Computed values

DFT (PBEsol) gives ZrVP [#62] an average DOS within approximately ±0.4 eV of the Fermi level of 0.500 states/eV per atom. DFT (PBE) predicts that TaNbN2Br2 [#156] has an average DOS within approximately ±0.4 eV of the Fermi level of 0.448 states/eV per atom.